DFT results

formula, space group, system, functional, remark, result, observed
SnSe (tin(II) selenide), -, "2D form, +1% biaxial strain in its plane", PBE, doubtful, mean electron mass 0.16 electron masses, -
Fe3ScO6, R3, -, PBE, -, volume 10.6 Å³ per atom, -
Ba2GaSbO6, P4/mmm, on the lattice of Ba2InSbO6, PBEsol, without LO-TO splitting, top optical phonon 557 cm⁻¹, -
ZnCd5S6, C2/m, -, r²SCAN, -, volume 19.9 Å³ per atom, -
Au3FeZr2, R-3m, -, WC, doubtful, density of states within about 0.2 eV of the Fermi level 0.983 states/eV per atom, -
tetragonal perovskite strontium hafnate, -, -, r²SCAN, -, theoretical band gap 4.61 eV, "SrHfO3 (cubic perovskite, Pm-3m): band gap = 6.1 eV"
Ru2NbTi, P4/mmm, on the lattice of TiMoRu2, PBEsol, -, mean distance to the nearest neighbour 2.619 Å; mean distance from the Nb site to its 14 nearest neighbours 2.867 Å, -
TaTiSr2O6, P4/mmm, -, LAK, -, density of states within about 0.2 eV of the Fermi level 0.222 states/eV per atom, -